Computed values

Task: estimate the DFT-HSE06 result for BiCuK₂ (Cmcm, orthorhombic).
Answer: calculated energy band gap 1.39 eV

Task: estimate the r2SCAN+D4 result for SbOBr (Pnma).
Answer: magnetic moment 0.00 μB/atom